crystal  system  method  remark  principal ⁶⁹Ga hyperfine value (smallest in size) [MHz]  principal ⁶⁹Ga hyperfine value (middle in size) [MHz]  principal ⁶⁹Ga hyperfine value (largest in size) [MHz]
monoclinic Ga2O3  Tc on Ga's site, charge +3, spin 1/2, on the Ga site with 4 O at a mean 1.84 Å, about Cs symmetry, nucleus: Ga with 4 O at 1.81 to 1.97 Å, 3.16 Å from the atom with the most spin, mean of 2 alike  DFT-HSE06  the isotropic part lacks core polarization  25.7  25.7  38.3